At the DFT (r2SCAN) level, the N_O defect in a-Ga-Zn-O (Ga/Zn = 2/1) (defect charge 0, three N–Ga bonds of 1.88, 1.90 and 1.92 Å) (remark: a learned potential made the glass) shows a Bader charge of that N of -1.20 e.